{"formula": "MgNi3P2", "sg": "#12", "xc": "derived from the RPA on formation and cohesion (on r2SCAN's orbitals)", "random-phase approximation (RPA) formation energy E_f normalized per P atom [eV]": -1.62}